formula, system, method, remark, mean nearest-neighbor distance of Ce [Å], shortest nearest-neighbor distance of Ce [Å], longest nearest-neighbor distance of Ce [Å], displacement of Ce from the lattice site [Å], mean nearest-neighbor distance of the replaced atom in the undoped host [Å], mean linear lattice strain if the cell were freed [%]
Ce-doped rutile GeO2 (P42/mnm) with 2.08% of the Ge sites substituted (7.5×10²⁰ cm⁻³), "periodic array of neutral dopants, at the undoped r2SCAN lattice, site symmetry mmm", r2SCAN, "not checked against measurements; another form is close in energy, and other methods may prefer it", 2.142, 2.125, 2.150, 0.00, 1.888, 0.457